Formula, Space group, Theory, Remark, Magnetic moment per atom [μB per atom]
NaBH4, Cmc2_1, DFT-PBE, -, 0.00
Mn2Rh2N, I4/mmm, DFT-PBE, -, 0.00
NaTiO(PO4), Cc, DFT-r2SCAN, -, 0.00
Sr2FeO4, C2/m, r2SCAN+U, -, 0.00
SnGeSe2, Pmc2_1, DFT-PBE, -, 0.00
Mn3Ni8Cu2Ga3, P4/mmm, DFT-r2SCAN, -, 0.90
Y3PS3, R3c, DFT-r2SCAN, -, 0.00
Cu3BrCl2, P4_2/mmc, r2SCAN+rVV10, -, 0.00
Sr2BC2N2(CN), Cm, DFT-PBEsol, -, 0.00
DyRhPd6, Fm-3m, DFT-r2SCAN, 4f moments left out, 0.00
Dy3MgRh3, R-3, DFT-PBE, 4f moments left out, 0.00
BaGe2S5, P31m, r2SCAN+rVV10, -, 0.00